Q: What does DFT (LDA) give for a neutral missing Pd atom (site 5 of 7) in orthorhombic BiCuPd14 (space group Amm2) (cell size N_atoms = 32)?
A: The density of electronic states g(E) within roughly 0.4 eV on either side of the Fermi level is 1.357 states/eV per atom.

Q: What does hybrid DFT (HSE06) give for Cr substituting for Mo (site 2 of 3) in WMo3S2Se6 (space group Pm) (1 in 6)?
A: The calculated largest Eg near the Fermi energy is 1.246 eV and the calculated energy gap between occupied and unoccupied states is 1.246 eV.

Q: What does DFT (r2SCAN) give for a Cd-on-Sb substitution (4-fold site) in tetragonal Pd4Sr2PSb3 (space group P-4m2) (1 of 12 replaced)?
A: The unit-cell edge length a is 4.607 Å, the lattice parameter c is 10.46 Å, the mean distance between the dopant and its 4 nearest neighbours is 2.614 Å and the change in average atomic volume is -0.280 %.

Task: estimate the MACE-MPA-0 (machine-learned potential) result for a Ge-on-Si substitution in orthorhombic strontium metasilicate (SrSiO3) (space group Pna2_1) (1 of 8 replaced).
Answer: energy of substitution 3.55 eV

Task: estimate the HISS result for a neutral missing Ga atom in tetragonal Ga2Pt9Ta (space group P4/mmm) (cell size N_atoms = 24).
Answer: density of electronic states g(E) within roughly 0.4 eV on either side of the Fermi level 0.424 states/eV per atom

Task: estimate the PBEsol+SOC result for a (100)-oriented tetragonal FePrSi surface (space group P4/nmm) (4.0 Å thick layer) (remark: doubtful).
Answer: net magnetization 0.35 Bohr magnetons per atom

Q: What does DFT (r2SCAN) give for a Ge-on-Al substitution (site 1 of 3) in monoclinic Al3Ga3P5Sb (space group Cm) (1 of 9 replaced)?
A: The calculated largest Eg near the Fermi energy is 0.865 eV and the calculated energy gap between occupied and unoccupied states is 0.000 eV.

Q: What does DFT (r2SCAN) give for the (100) surface of Cs3PtO4 (space group I4/mmm) (13.5 Å film)?
A: The surface energy σ is 0.43 J/m^2.

Task: estimate the DFT-PBEsol result for a (11-20)-oriented hexagonal PtLa2Se surface (space group P6_3/mmc) (4.1 Å thick layer).
Answer: surface energy σ 0.94 J/m^2

Q: What does MVS give for monoclinic GaSrP2O8 (space group C2/m)?
A: The calculated band gap is 0.00 eV.

Task: estimate the DFT-PBEsol result for a (001) film of Sc2ZrN3 (about 10 Å thick ({110} on the underlying cubic axes), with In for the outermost Sc).
Answer: density of electronic states g(E) within roughly 0.2 eV on either side of the Fermi level 0.245 states/eV per atom

Q: What does hybrid DFT (HSE06) give for a (100)-oriented monoclinic ScSeS surface (space group P2_1) (3.7 Å thick layer) (remark: doubtful: the cell's symmetry or starting geometry may have kept it from a lower structure)?
A: The density of electronic states g(E) within roughly 0.2 eV on either side of the Fermi level is 0.148 states/eV per atom.

Task: estimate the DFT (r2SCAN) result for rhombohedral Cd3BeTeSe3 (space group R3m).
Answer: bulk modulus 54 GPa

Q: What does PBEsol+SOC give for a Ge-on-Al substitution in YAP (yttrium orthoaluminate) (1 of 8 replaced)?
A: The net spin magnetization integrated over the cell is 1 μ_B, the highest spin moment of any atom is 0.358 μ_B and the maximum absolute site-resolved orbital moment m_orb is 0.000 μ_B.

Task: estimate the DFT (r2SCAN) result for a neutral Ba vacancy (8-fold site) in Ba3PtAs4 (space group Immm) (40-atom cell).
Answer: calculated energy gap between occupied and unoccupied states 0.000 eV

Task: estimate the DFT (r2SCAN) result for a neutral missing vanadium atom in tetragonal ZnIr3V2 (space group P4/mmm) (24-atom host supercell, chemical potentials taken from the elemental phases).
Answer: ΔEf 2.43 eV

Q: What does rev-vdW-DF2 give for an Os-on-Ru substitution (site 1 of 3) in tetragonal CoRu3Ca2Ge4 (space group P-4m2) (1 of 9 replaced)?
A: The density of electronic states g(E) within roughly 0.4 eV on either side of the Fermi level is 0.580 states/eV per atom.

Q: What does hybrid DFT (HSE06) give for a neutral Al-on-Mg antisite in Mg3Y3PtCuAl (space group P3) (27-atom cell)?
A: The density of electronic states g(E) within roughly 0.4 eV on either side of the Fermi level is 0.523 states/eV per atom.

Q: What does DFT-PBEsol give for an As-on-Ge substitution (7-fold site) in rhombohedral Al6PtY2Ge4 (space group R-3m) (1 of 16 replaced)?
A: The density of electronic states g(E) within roughly 0.4 eV on either side of the Fermi level is 0.260 states/eV per atom.

Task: estimate the hybrid DFT (HSE06) result for a (101)-oriented tetragonal Zn5Sc4Ca surface (space group P4/mmm) (6.6 Å thick layer).
Answer: work function Φ 3.42 eV

Task: estimate the OFR2 result for a Si-on-Al substitution (site 1 of 2) in rhombohedral Al2InBP4 (space group R3m) (1 of 8 replaced).
Answer: calculated largest Eg near the Fermi energy 0.445 eV and calculated energy gap between occupied and unoccupied states 0.000 eV

Q: What does DFT-PBEsol give for cubic Mo6SbAs (space group Pm-3)?
A: The cell volume per atom is 15.5 Å^3/atom.

Task: estimate the DFT-PBEsol result for orthorhombic Cu3NiPt (space group Imm2).
Answer: Debye temperature from elastic wave velocities 341.2 K

Q: What does DFT (LDA) give for a 2D sheet of alpha-zirconium nitride chloride (space group Pmmn) (1-layer)?
A: The hole effective mass (harmonic mean over directions) is 0.454 m_0.